Calculated properties

orthorhombic NiGe (Pnma) by RPBE -> N(E) within ~0.4 eV of EF 0.361 states/eV per atom
ScInN2 (P4/mmm), (110) surface, 9.0 Å film by LDA -> ionisation energy 4.1 eV
BaSr₂Ti₃O₉ (P-3m1) by SevenNet-0 (machine-learned potential) -> E_form -3.2 eV/atom
Al5PAs4 (R3m), (11-20) surface, 8.0 Å film by HSEsol -> ionisation energy 5.9 eV
wurtzite InP (P63mc), (10-10) surface, 3.6 Å film by GGA-PBE -> ionisation energy 5.2 eV [lab value: InP (F-43m): ionisation energy 5.7 eV (sum of gap and electron affinity)]
WTi₃O₈ (Cmmm), Bi_{Ti} defect (site 1 of 2), 1 in 6 by HSE -> net spin magnetic moment per cell 3 μ_B, maximum spin magnetic moment on a single atom 0.527 μ_B
ordered KMg₀.₅Zn₀.₅F₃ (I4/mmm), Cs_{K} defect, 1 in 6 by GGA-PBEsol -> calculated largest gap near EF 5.267 eV, calculated highest occupied to lowest unoccupied eigenvalue gap 5.267 eV
TiSn₂Se₆ (R-3), freestanding sheet, 2 layers by PBE+D3(BJ) (remark: doubtful: the cells may differ in a second way, such as a distortion that only some of them made, so their differences needn't come from the stated change) -> N(E) within ~0.2 eV of EF 0.251 states/eV per atom
ordered K₀.₅Na₀.₅AgSe (Cm) by PBE+D3 -> electron band mass 0.20 m_0
Pd₂Au₃Ag(100) slab (C2/m), 6.9 Å film by GGA-PBEsol -> work function Φ 5.3 eV
ordered Hf₀.₄Zr₀.₆S₂, As_{S} defect (site 1 of 5) in a sheet, 5% As by GGA-PBEsol -> work function Φ 6.1 eV
α-Mg3Bi2 (P-3m1), (11-20) surface, 4.7 Å film by HSE03 -> calculated energy gap 1.3 eV [lab value: Mg3Bi2 (amorphous): optical gap 0.42 eV (film, annealed at 200 K, 40.4 at.% Bi, optical absorption)]